DFT results

Formula	Symmetry	Functional	Result
(NO2)2(S3O10)	Cc	evGW0	theoretical Eg 7.70 eV
FeRhAs4	P2/m	r2SCAN meta-GGA	mass per unit volume 7.77 g/cm³; energy relative to competing phases 31 meV/atom; E_coh 3.93 eV per atom; DOS at EF 0.28 per eV per atom